Calculated properties

GGA-PBE run on ScSi2NbO8 (space group I-4m2, no. 119) finished: formation energy per atom = -2.83 eV/atom